transition-state theory on r²SCAN+rVV10 (no better than guessing on published processes) predicts that the initial uptake of Mo(C6H6)2 after the inhibitor aniline (100 Pa; a layer with a one-molecule gap in each cell wherever it stays) on bare Mo(110) versus amorphous Si3N4 with 4.3 NH2 and 4.3 NH per nm² (precursor at 10 Pa) (remark: this method missed its lab check on sticking probabilities; first steps on ideal surfaces, not a film's selectivity; one patch of a glass that a learned potential made; the limits are for a further step that takes 1 s or no time; the slab has a lower form; this approach missed its lab check on selectivity; uptake on Si3N4 may be too low) has a minimum log10 ratio of the uptake rate on Mo(110) to that on Si₃N₄ at 150 °C of 16.8, a minimum log10 ratio of the uptake rate on Mo(110) to that on Si₃N₄ at 250 °C of 14.5, a minimum log10 ratio of the uptake rate on Mo(110) to that on Si₃N₄ at 350 °C of 13.0, an upper bound of log_10(r_Mo(110)/r_Si₃N₄), r = uptake rate, at 150 °C of 20.4, an upper bound of log_10(r_Mo(110)/r_Si₃N₄), r = uptake rate, at 250 °C of 17.4 and an upper bound of log_10(r_Mo(110)/r_Si₃N₄), r = uptake rate, at 350 °C of 15.2.